{"formula": "a-SiO2 slab with 4.1 surface OH per nm²", "case": "reaction O-[C2H6ClSi]* + Ru(EtCp)2 → O-Ru(EtCp)* + [C2H6ClSi]EtCp (Ru(EtCp)2 = bis(ethylcyclopentadienyl)ruthenium) at a full inhibitor layer of dichlorodimethylsilane (bound by SiMe2Cl2 + H* → SiC2H6Cl* + HCl; 2.8 per nm²), 1.45 nm² cell", "xc": "rev-vdW-DF2//r2SCAN+rVV10", "remark": "not checked against measurements; from a constrained structure, not a true saddle; one patch of a glass that a learned potential made; the slab has a lower form", "transition-state energy (relative to the separated reactants) [eV]": 4.32, "activation barrier (from the adsorbed state) [eV]": 4.88}